Simulation summary

Task: estimate the DFT (PBEsol) result for Ag2GeS3(010) surface [Cmc2_1, orthorhombic] (10.6 Å slab).
Answer: CBM depth below vacuum 4.57 eV